First-principles data

The reaction SiH2Cl2(g) → SiHCl2* + H* (dissociative adsorption) at the two atoms of the upper terrace's last dimer (bare Si and bare Si) on H-covered Si(001)-(2×1) with rebonded SB step edges, apart from the reacting sites (surface cell area 4.73 nm²) was studied in transition-state theory on HSE06-D3(BJ)//r2SCAN+rVV10 with a CCSD(T) cluster correction (remark: r2SCAN+rVV10 missed its lab check on barriers), where its log10 k_ads→TS (k in s⁻¹) at 800 °C equals 9.3 and its log10 k_ads→TS (k in s⁻¹) at 1000 °C equals 9.6.